Crystal & System & Functional & Remark & Result \\
\hline
gaseous BH2Et & name: ethylborane & binary-encounter-Bethe (BEB) theory on Hartree-Fock orbitals with an ωB97M-V threshold & this method missed its lab check & peak total electron-impact ionization cross section 8.23 Å² \\
gaseous Ga(CF3) & name: (trifluoromethyl)gallium & binary-encounter-Bethe (BEB) theory on G0W0 levels//ωB97X-D3(BJ) & this method missed its lab check & peak total electron-impact ionization cross section 8.48 Å² \\
gaseous CaH & name: calcium monohydride & binary-encounter-Bethe (BEB) theory on Hartree-Fock orbitals with an ωB97M-V threshold & this method missed its lab check & peak total electron-impact ionization cross section 6.83 Å² \\
gaseous NbF5(thf) & name: pentafluoro(tetrahydrofuran)niobium & binary-encounter-Bethe (BEB) theory on Hartree-Fock orbitals with an ωB97M-V threshold & not checked against measurements & peak total electron-impact ionization cross section 17.7 Å²; electron energy at the peak of the ionization cross section 104 eV \\
gaseous B(OH2) & name: aquaboron & binary-encounter-Bethe (BEB) theory on G0W0 levels//ωB97X-D3(BJ) & this method missed its lab check & peak total electron-impact ionization cross section 5.55 Å² \\
gaseous SiBr2 & name: dibromosilylene & binary-encounter-Bethe (BEB) theory on G0W0 levels//ωB97X-D3(BJ) & this method missed its lab check & peak total electron-impact ionization cross section 12.2 Å² \\
gaseous SeI3 & name: selenium triiodide & binary-encounter-Bethe (BEB) theory on G0W0 levels//ωB97X-D3(BJ) & this method missed its lab check & peak total electron-impact ionization cross section 21.8 Å² \\
gaseous SnH2Et & name: ethyldihydridotin & binary-encounter-Bethe (BEB) theory on Hartree-Fock orbitals with an ωB97M-V threshold & this method missed its lab check & peak total electron-impact ionization cross section 10.7 Å² \\
gaseous ScH(NHMe)2 & name: hydridobis(methylamido)scandium & binary-encounter-Bethe (BEB) theory on G0W0 levels//ωB97X-D3(BJ) & not checked against measurements & peak total electron-impact ionization cross section 16.4 Å²; electron energy at the peak of the ionization cross section 72 eV \\
gaseous V(NCO)4 & name: tetrakis(isocyanato)vanadium & binary-encounter-Bethe (BEB) theory on G0W0 levels//ωB97X-D3(BJ) & not checked against measurements & peak total electron-impact ionization cross section 21.5 Å²; electron energy at the peak of the ionization cross section 92 eV \\
gaseous Mn(O2CH)2 & name: bis(formato)manganese & binary-encounter-Bethe (BEB) theory on G0W0 levels//ωB97X-D3(BJ) & not checked against measurements & peak total electron-impact ionization cross section 13.3 Å²; electron energy at the peak of the ionization cross section 98 eV \\
gaseous SeI & name: selenium monoiodide & binary-encounter-Bethe (BEB) theory on Hartree-Fock orbitals with an ωB97M-V threshold & this method missed its lab check & peak total electron-impact ionization cross section 9.38 Å² \\
gaseous AlMe2(NEt2) & name: (diethylamido)dimethylaluminium & binary-encounter-Bethe (BEB) theory on Hartree-Fock orbitals with an ωB97M-V threshold & this method missed its lab check & peak total electron-impact ionization cross section 22.0 Å² \\
gaseous RhBr4 & name: rhodium tetrabromide & binary-encounter-Bethe (BEB) theory on G0W0 levels//ωB97X-D3(BJ) & not checked against measurements & peak total electron-impact ionization cross section 22.6 Å²; electron energy at the peak of the ionization cross section 64 eV \\
gaseous Si(OMe)3 & name: trimethoxosilicon & binary-encounter-Bethe (BEB) theory on Hartree-Fock orbitals with an ωB97M-V threshold & this method missed its lab check & peak total electron-impact ionization cross section 15.2 Å² \\
gaseous ZrF4(CO) & name: carbonyltetrafluorozirconium & binary-encounter-Bethe (BEB) theory on G0W0 levels//ωB97X-D3(BJ) & not checked against measurements & peak total electron-impact ionization cross section 11.1 Å²; electron energy at the peak of the ionization cross section 111 eV \\
gaseous SiEt3Cl & name: chlorotriethylsilane & binary-encounter-Bethe (BEB) theory on G0W0 levels//ωB97X-D3(BJ) & this method missed its lab check & peak total electron-impact ionization cross section 25.0 Å² \\
gaseous AlH2(OiPr) & name: dihydrido(isopropoxo)aluminium & binary-encounter-Bethe (BEB) theory on G0W0 levels//ωB97X-D3(BJ) & this method missed its lab check & peak total electron-impact ionization cross section 14.1 Å² \\
gaseous MgCpPh & name: (cyclopentadienyl)(phenyl)magnesium & binary-encounter-Bethe (BEB) theory on G0W0 levels//ωB97X-D3(BJ) & this method missed its lab check & peak total electron-impact ionization cross section 29.5 Å² \\
gaseous FeCl2 & name: iron dichloride & binary-encounter-Bethe (BEB) theory on G0W0 levels//ωB97X-D3(BJ) & not checked against measurements & peak total electron-impact ionization cross section 10.1 Å²; electron energy at the peak of the ionization cross section 76 eV \\
gaseous AlH2(OSiMe3) & name: dihydrido(trimethylsiloxo)aluminium & binary-encounter-Bethe (BEB) theory on G0W0 levels//ωB97X-D3(BJ) & this method missed its lab check & peak total electron-impact ionization cross section 18.2 Å² \\
gaseous InMe3(NH3) & name: amminetrimethylindium & binary-encounter-Bethe (BEB) theory on G0W0 levels//ωB97X-D3(BJ) & this method missed its lab check & peak total electron-impact ionization cross section 18.6 Å² \\
gaseous GeBr2I2 & name: dibromodiiodogermane & binary-encounter-Bethe (BEB) theory on Hartree-Fock orbitals with an ωB97M-V threshold & this method missed its lab check & peak total electron-impact ionization cross section 20.4 Å² \\
gaseous GaMeI2 & name: diiodo(methyl)gallium & binary-encounter-Bethe (BEB) theory on Hartree-Fock orbitals with an ωB97M-V threshold & this method missed its lab check & peak total electron-impact ionization cross section 16.0 Å² \\